With LDA on rescaled PBEsol geometries, we obtain for the non-close-packed step running along [11-2] on the (111) surface of Al3Sc (L12 structure, unreconstructed, one layer high, from the vicinal (132) surface with terraces 5.8 Å wide, second lowest-energy edge termination in PBEsol at midway chemical potentials, whose least coordinated atom is Al with 6 neighbours, with 0.33 fewer Sc atoms per period than the crystal and its terraces would have) (remark: rough, as it depends on the slab's thickness; such dipoles came out smaller than the few measured ones) a step dipole moment per period (positive if it lowers the work function) of -0.024 D.
With PBEsol, we obtain for the A step (close-packed, with a square microfacet) on the (111) surface of CoSi2 (fluorite structure, unreconstructed, terrace ending in a whole Si-Co-Si layer, one layer high, from the vicinal (113) surface with terraces 5.4 Å wide, second lowest-energy edge termination in PBEsol at midway chemical potentials, whose least coordinated atom is Si with 5 neighbours, stoichiometric) (remark: such dipoles came out smaller than the few measured ones) a step dipole moment per period (positive if it lowers the work function) of 0.108 D.
Calculations on the type-B ledge (close-packed, with a triangular microfacet as its riser) on the (111)-oriented surface of cubic Al (Fm-3m, no. 225) (vicinal model: unreconstructed (775), single-height steps, terrace width = 15.6 Å) with r2SCAN+rVV10 on rescaled PBEsol geometries (remark: rough, as it depends on the slab's thickness; such dipoles came out smaller than the few measured ones) yield a step dipole moment per period (positive if it lowers the work function) of -0.003 D.
With r2SCAN+rVV10 on rescaled PBEsol geometries, we obtain for the step edge parallel to [011] between (100) terraces of cubic TiN (Fm-3m, no. 225) (1 ML step without reconstruction, from vicinal (5 -1 1) (w_terrace = 7.4 Å), 2nd most stable step-edge termination at mid-range μ in PBEsol, CN_min = 3 (Ti), ΔN_N = −0.5 per period referenced to bulk and terraces) (remark: run without spin, though a magnetic state lies lower; such dipoles came out smaller than the few measured ones) a step dipole moment per period (positive if it lowers the work function) of -0.269 D.
With r2SCAN+rVV10 on rescaled PBEsol geometries, we obtain for the non-close-packed step running along [11-2] on the (111) surface of cubic Cu (Fm-3m, no. 225) (vicinal model: unreconstructed (354), single-height steps, terrace width = 10.1 Å) (remark: such dipoles came out smaller than the few measured ones) a step dipole moment per period (positive if it lowers the work function) of 0.296 D.